First-principles data

| Crystal | System | Theory | Result |
|---|---|---|---|
| gaseous MoO2(NHSiH2NHSiH2Br)Br | - | ωB97X-D3(BJ) | dipole moment 3.38 D |
| gaseous Al(OB(OSiH3)2)(CH3CH(CH3)O)(CH3) | - | ωB97X-D3(BJ) | dipole moment 2.66 D |
| gaseous As(OH)2 | - | PBE0-D3(BJ) | dipole moment 1.95 D; highest occupied molecular orbital (HOMO) energy -5.49 eV; calculated ε_LUMO − ε_HOMO 3.43 eV; ZPE correction to the electronic energy 69.4 kJ/mol; S° at T = 298 K 310 J/(mol K); harmonic frequency of the mode with the highest IR intensity 661 cm⁻¹ |
| pair of neutral Ti and Pd atoms in vacuum | most stable electronic state found, plus sign indicates excess positive charge on the Pd side | scalar-relativistic r2SCAN | dipole at 0.25 Å internuclear separation 0.36 D; dipole at 0.3 Å internuclear separation -0.03 D; dipole at 0.35 Å internuclear separation -1.44 D; dipole at 0.4 Å internuclear separation -3.23 D; dipole at 0.45 Å internuclear separation -4.74 D; dipole at 0.5 Å internuclear separation -3.18 D |
| gaseous NbH(CH3)2Cl2 | - | ωB97X-D3(BJ) | dipole moment 1.85 D |
| gaseous FeBr2 | - | PBE0-D3(BJ) | dipole moment 0.00 D; highest occupied molecular orbital (HOMO) energy -8.31 eV; calculated ε_LUMO − ε_HOMO 4.66 eV; ZPE correction to the electronic energy 4.5 kJ/mol; S° at T = 298 K 311 J/(mol K); harmonic frequency of the mode with the highest IR intensity 404 cm⁻¹ |
| gaseous CFClBr | name: bromochlorofluoromethyl radical | ωB97M-V without VV10//ωB97X-D3(BJ) | dipole moment 0.54 D |
| pair of neutral Ti and Xe atoms in vacuum | most stable electronic state found, plus sign indicates excess positive charge on the Xe side | scalar-relativistic r2SCAN | dipole at 0.25 Å internuclear separation 1.07 D; dipole at 0.3 Å internuclear separation 1.97 D; dipole at 0.35 Å internuclear separation 0.92 D; dipole at 0.4 Å internuclear separation -1.82 D; dipole at 0.45 Å internuclear separation -1.87 D; dipole at 0.5 Å internuclear separation -1.46 D |